Au on Nb's site in amorphous Ni60Nb40, mean over sites
functional: r2SCAN
remark: not checked against measurements; a learned potential made the glass; only 2 sites gave a value
substitution energy (against bulk Au and bulk Nb): 0.14 eV

NiSi(010) slab with one Nb atom substituted at the Ni site 0.1 Å below its Ni/Si-terminated surface, indices refer to a cell with b < a < c
functional: RPBE on rescaled rev-vdW-DF2 geometries
remark: the same calculation in rev-vdW-DF2 missed its lab check on pure metals
substitution energy (Nb taken from solid Nb, Ni returned to ferromagnetic solid Ni): 0.84 eV
segregation energy (from the like site 5.0 Å deep, negative if this site is favored): -0.98 eV

Sb-for-Ta substitution in amorphous Ni50Ta50, mean of the per-site values
functional: PBEsol on r2SCAN geometries
remark: not checked against measurements; a learned potential made the glass; only 2 sites gave a value
substitution energy (against bulk Sb and bulk Ta): 0.02 eV

S substituting for one Mo atom at a depth of 2.5 Å in Mo(111)
functional: rev-vdW-DF2
remark: this method missed its lab check on pure metals
substitution energy (S taken from gaseous H2S minus H2, Mo returned to solid Mo): 1.24 eV
segregation energy (from the like site 5.2 Å deep, negative if this site is favored): -0.02 eV

single Pd-for-Zr substitution 4.3 Å under the terminating Si plane of ZrSi2(021), axes c < a < b
functional: rev-vdW-DF2
remark: this method missed its lab check on pure metals
substitution energy (Pd taken from solid Pd, Zr returned to solid Zr): 3.06 eV
segregation energy (from the like site 4.6 Å deep, negative if this site is favored): 0.15 eV

Li-for-Ru substitution in amorphous Ru50Ti50, mean of the per-site values
functional: RPBE on r2SCAN geometries
remark: not checked against measurements; a learned potential made the glass
substitution energy (against bulk Li and bulk Ru): 0.89 eV

Rh in place of one Al atom 4.3 Å below the Al/Rh-terminated RhAl(110) surface
functional: rev-vdW-DF2
remark: this method missed its lab check on pure metals
substitution energy (Rh taken from solid Rh, Al returned to solid Al): 3.09 eV

In in place of one Al atom 4.2 Å below the Al/Ru-terminated RuAl(110) surface
functional: RPBE on rescaled rev-vdW-DF2 geometries
remark: the same calculation in rev-vdW-DF2 missed its lab check on pure metals
substitution energy (In taken from gaseous InH3 minus 3/2 H2, Al returned to solid Al): 0.43 eV

As in place of one Ti atom 1.3 Å below the Si-terminated C49-TiSi2(021) surface, axes a < c < b, As relaxes off the site
functional: r2SCAN+rVV10 on rescaled rev-vdW-DF2 geometries
remark: the same calculation in rev-vdW-DF2 missed its lab check on pure metals; the real surface would probably be partly covered by its own adatoms; metastable, as the impurity lies lower away from the site
substitution energy (As taken from gaseous AsH3 minus 3/2 H2, Ti returned to solid Ti): 1.97 eV

Sc in place of one Si atom 4.1 Å below the Si-terminated NbSi2(10-12) surface
functional: BEEF-vdW on rescaled rev-vdW-DF2 geometries
remark: the same calculation in rev-vdW-DF2 missed its lab check on pure metals
substitution energy (Sc taken from solid Sc, Si returned to solid Si): 1.30 eV

Sc_Si in TaSi2(10-12) (Si termination, depth 4.2 Å)
functional: RPBE on rescaled rev-vdW-DF2 geometries
remark: the same calculation in rev-vdW-DF2 missed its lab check on pure metals
substitution energy (Sc taken from solid Sc, Si returned to solid Si): 1.41 eV

Zr in place of one Ni atom 3.8 Å below the Ni-terminated δ-Ni2Si(100) surface, axes b < a < c
functional: RPBE on rescaled rev-vdW-DF2 geometries
remark: the same calculation in rev-vdW-DF2 missed its lab check on pure metals; the clean slab may be magnetic; a whole plane shifted sideways, so it may depend on the slab's size
substitution energy (Zr taken from solid Zr, Ni returned to ferromagnetic solid Ni): 1.01 eV

In in place of one Mo atom 2.4 Å below the Si-terminated hexagonal MoSi2(10-11) surface
functional: RPBE on rescaled rev-vdW-DF2 geometries
remark: the same calculation in rev-vdW-DF2 missed its lab check on pure metals; metastable, as a structure with a displaced host atom lies over 1 eV lower
substitution energy (In taken from gaseous InH3 minus 3/2 H2, Mo returned to solid Mo): 2.42 eV
segregation energy (from the like site 4.6 Å deep, negative if this site is favored): -0.54 eV

Ti-for-Mo substitution in amorphous Mo2C, mean of the per-site values
functional: PBEsol on r2SCAN geometries
remark: not checked against measurements; a learned potential made the glass
substitution energy (against bulk Ti and bulk Mo): -1.04 eV

H_Al defect in the topmost plane of the Al-terminated (100) surface of NiAl, H sitting off-center within the vacancy, E_f of the vacancy included
functional: r2SCAN+rVV10 on rescaled rev-vdW-DF2 geometries
remark: the same calculation in rev-vdW-DF2 missed its lab check on pure metals; the clean slab may be magnetic; metastable, as the impurity lies lower away from the site
substitution energy (H taken from gaseous ½ H2, Al returned to solid Al): 0.83 eV

TiSi(210) slab with one Ni atom substituted at the Si site 3.4 Å below its Si/Ti-terminated surface, axes labelled so that b < c < a
functional: RPBE on rescaled rev-vdW-DF2 geometries
remark: the same calculation in rev-vdW-DF2 missed its lab check on pure metals
substitution energy (Ni taken from ferromagnetic solid Ni, Si returned to solid Si): 0.74 eV
segregation energy (from the like site 5.0 Å deep, negative if this site is favored): -0.05 eV